Calculated properties

## AgNi2GaF8 (Cmmm), (100) surface, 10.0 Å film
HSE06 results
avg. NN distance rNN: 1.955 Å
slab thickness between the outermost nuclei: 9.382 Å
shortest nearest-neighbor distance: 1.804 Å

## HgZn2Se2Te (P3m1), Fe substituting for Zn (next to 4 Se), 1 in 8
r2SCAN+rVV10 results
remark: doubtful: the run may have ended in a false, metastable or unconverged electronic or spin state
computed largest Eg near the Fermi energy: 0.386 eV
computed energy separation between the highest filled and lowest empty states: 0.000 eV

## V2PtSi2 (P4/mbm), (100) surface, 9.3 Å film
SevenNet-l3i5 (machine-learned potential) results
surface energy: 1.3 J/m²

## Pt4NiAl4Co (Amm2, No. 38)
EAM (force field) results
remark: doubtful: it relaxed to a cell whose proportions differ from the given one's by over 8%
isotropic shear modulus μ (Hill approximation): 57.27 GPa
Young's modulus (Voigt–Reuss–Hill average): 155.8 GPa
Γ-point frequency of the computational cell's topmost phonon branch: 309.6 cm^-1
νH: 0.360
polycrystalline P-wave velocity: 4.739 km/s
transverse wave speed cT in a polycrystalline solid: 2.215 km/s

## Pt4Se3S (P-1, No. 2)
B3PW91 results
remark: doubtful: it includes the strain energy of another functional's geometry
PtS–PtSe mixing energy (P42/m endmembers as reference): 4.774 meV atom⁻¹

## Ta4Nb (I4/m, No. 87)
GGA-PBEsol results
density of states within about 0.2 eV of the Fermi energy: 1.355 states/eV per atom
isotropic shear modulus μ (Hill approximation): 63.89 GPa
Young's modulus (Voigt–Reuss–Hill average): 173.5 GPa
elastic stiffness c11: 287.5 GPa
elastic stiffness c12: 159.4 GPa
elastic stiffness c13: 162.1 GPa

## Sc2HfB6 (P6/mmm)
HSE06 results
remark: doubtful: it includes the strain energy of another functional's geometry
formation energy per atom: -1.0 eV atom⁻¹

## spinel GeCu2O4 (I41/amd)
r2SCAN+rVV10 results
computed largest Eg near the Fermi energy: 0.943 eV
computed energy separation between the highest filled and lowest empty states: 0.943 eV

## (11-20) SrPtPdO6 surface (P312, No. 149), 5.2 Å thick film
r2SCAN+rVV10 results
ionisation energy: 6.6 eV

## TiSnPtS6 (R3, No. 146), 2D form, number of layers: 3
LDA results
hole conductivity effective mass (directional harmonic mean): 3.107 mₑ

## Cs2SnCl4Br2 (I4/mmm), (100) surface, 7.5 Å film
N12 results
computed band gap Eg: 2.5 eV

## Ba3Zr2TaO9 (P-3m1, No. 164), chlorine on the oxygen site (next to 2 Zr), 1 of 18 replaced
r2SCAN+rVV10 results
substitution energy E_sub: 4.4 eV